* LaCrSnO6 (space group P-31c): HSE06 computed E_g (direct) 2.07 eV, computed band gap including spin-orbit coupling 2.04 eV
* LiCa2Zn2P3 (space group P63/mmc): r2SCAN computed E_g (direct) 1.14 eV
* CsRbY2S4 (space group P-6m2, hexagonal): HSE06 computed E_g (direct) 3.91 eV, computed band gap including spin-orbit coupling 3.18 eV
* SrLaMnRuO6 (space group Pc, monoclinic): HSE06 computed E_g (direct) 0.98 eV